Al₂GaN₃ in P3m1 | AM05 (remark: doubtful: it includes the strain energy of another functional's geometry) | enthalpy of formation -1.21 eV atom⁻¹
Ge₂Si in Cmcm | PBEsol | enthalpy of formation 0.03 eV atom⁻¹
S₃SeSn₂ in Cm, Cm-type order, 42% pairs of dissimilar atoms | PBE+D3(BJ) | enthalpy of formation -0.48 eV atom⁻¹
HgI₄Mg in P4̄m2 | PBE+D3(BJ) | enthalpy of formation -0.95 eV atom⁻¹
GeBiSbTe4 in R-3m | rVV10 | enthalpy of formation -0.15 eV atom⁻¹
zinc tin nitride in F4̄3m | PET-OMat-S+D3(BJ) (machine-learned potential) | enthalpy of formation 0.00 eV atom⁻¹
AlN₂Sc in P4/mmm | PBE | enthalpy of formation -1.37 eV atom⁻¹
LiNbO3-type FeGaO₃ | PBEsol (remark: not the ground state) | enthalpy of formation -1.51 eV atom⁻¹
GaGe₂ScTe₅ in R3m | PET-OMat-S (machine-learned potential) (remark: doubtful: it includes the strain energy of another functional's geometry) | enthalpy of formation -0.42 eV atom⁻¹
GeBi2Sb2Te7 in P3m1 | vdW-DF-cx (remark: doubtful: it includes the strain energy of another functional's geometry) | enthalpy of formation -0.17 eV atom⁻¹
tungsten disulfide in Pmn2₁ | MACE-MPA-0 (machine-learned potential) (remark: doubtful: it includes the strain energy of another functional's geometry) | enthalpy of formation -0.65 eV atom⁻¹ [observed: WS2 (P63/mmc): formation enthalpy -62 kcal/mol (298 K)]
CuPt-ordered In2AsSb in R3m | revPBE+D3(BJ) | enthalpy of formation -0.03 eV atom⁻¹
CaO₃W in Pm3̄m | LDA (remark: doubtful: it includes the strain energy of another functional's geometry) | enthalpy of formation -2.67 eV atom⁻¹
Cd₂Hg₂S₃Te in P3m1 | PET-OMat-S (machine-learned potential) | enthalpy of formation -0.32 eV atom⁻¹
S₂Se₆WZr₃ in P3m1 | rVV10 | enthalpy of formation -1.01 eV atom⁻¹
Ba₃O₉Ti₂Zr in P4/mmm | r²SCAN | enthalpy of formation -3.50 eV atom⁻¹
La2GeCl2 in R-3m | rev-vdW-DF2 | enthalpy of formation -1.81 eV atom⁻¹
GaInO₃ in Pm3̄m | PBE | enthalpy of formation -1.08 eV atom⁻¹
InBP2 in P-6m2 | LDA | enthalpy of formation 1.00 eV atom⁻¹
Al₃As₂Ga₃N₃P in P31m | r²SCAN | enthalpy of formation -0.41 eV atom⁻¹
MoN₄TiZr₂ in I4̄m2 | PBEsol | enthalpy of formation -1.48 eV atom⁻¹
AgO₄TiV in Cmcm | PBE+U | enthalpy of formation -2.28 eV atom⁻¹
AsB₈N₇ in Fmm2 | PET-MAD-S 1.6 (machine-learned potential) (remark: doubtful: it includes the strain energy of another functional's geometry) | enthalpy of formation -0.80 eV atom⁻¹
CdHg₄Sr₂Tl in R3̄m | WC (remark: doubtful: it includes the strain energy of another functional's geometry) | enthalpy of formation -0.44 eV atom⁻¹